Computed values

SiF₂I on the Si-terminated (111) surface of CoSi₂ | rev-vdW-DF2 | d(Si_ads–Co_surf), shortest 2.28 Å | nearest-neighbor distance from adsorbate Si to surface Si 2.89 Å | internal F-Si bond length of the adsorbate 1.62 Å | internal Si-I bond length of the adsorbate 2.51 Å